DFT results

gallium(III) phosphide (GaP), cadmium–magnesium complex (CdGa–MgGa), charge -1, spin 1/2, about Cs symmetry, nucleus: Ga with 4 P at 2.30 to 2.37 Å, 2.3 Å from the atom with the most spin, mean of 2 alike by r2SCAN on HSE06 geometries (remark: the isotropic part lacks core polarization; in a test radical the isotropic part was over 25% off the all-electron value) -> gallium-69 contact hyperfine constant -35.9 MHz, ⁶⁹Ga anisotropic hyperfine parameter b (A∥ = a + 2b) -1.39 MHz